DFT results

With DFT-PBE, we obtain for the (0001) surface of β-MoSi2 in P6222 (6.6 Å film) a surface energy of 2.03 J/m².
Calculations on tetragonal InN2Sc(110) in P4/mmm (9.1 Å slab) with LAK (remark: doubtful: it includes the strain energy of another functional's geometry) yield a surface energy of 0.95 J/m².
With DFT-PBE, we obtain for monoclinic Mo4Re(100) in C2/m (6.4 Å slab) (remark: doubtful: it includes the strain energy of another functional's geometry) a surface energy of 3.14 J/m².
With DFT-PBEsol, we obtain for the (100) surface of Si5C3Ge2 in C2 (15.3 Å film) (remark: doubtful: the cells may differ in a second way, such as a distortion that only some of them made, so their differences needn't come from the stated change) a surface energy of 1.77 J/m².
With DFT-PBE, we obtain for tetragonal LaO8Si2Ta(100) in I-4m2 (10.4 Å slab) a surface energy of 0.39 J/m².
Calculations on trigonal CGe2Si2Sn(11-20) in P3m1 (7.6 Å slab) with MACE-MPA-0 (machine-learned potential) yield a surface energy of 0.90 J/m².
Calculations on the (001) surface of rock-salt PbSe in Fm-3m (9.2 Å film) with DFT-PBEsol yield a surface energy of 0.30 J/m².
Calculations on the (100) surface of alpha-PbO2-type GeO2 in Pbcn (8.6 Å film) with PBE+D3(BJ) (remark: doubtful: it includes the strain energy of another functional's geometry) yield a surface energy of 2.14 J/m².
With DFT-PBEsol, we obtain for the (11-20) surface of MgZnO2 in P3m1 (9.8 Å film) a surface energy of 1.25 J/m².
Calculations on C40 vanadium disilicide(0001) (10.6 Å slab) with PET-OMat-S (machine-learned potential) yield a surface energy of 1.98 J/m².
Calculations on orthorhombic La3Sc(100) in Imm2 (5.4 Å slab) with DFT-PBEsol yield a surface energy of 0.95 J/m².
As measured, CaO (Fm-3m) has a mean surface energy of 1.31 J/m² (heat of solution). Calculations on rock-salt quicklime(110) in Fm-3m (13.3 Å slab) with DFT (r2SCAN) (remark: doubtful: it includes the strain energy of another functional's geometry) yield a surface energy of 1.75 J/m².